WC gives BeCd4Se2S3 (C2) (remark: doubtful: it includes the strain energy of another functional's geometry) an energy relative to the composition-weighted average of BeCd4Se5 and BeCd4S5 in their I-4 forms of 4.263 meV atom⁻¹.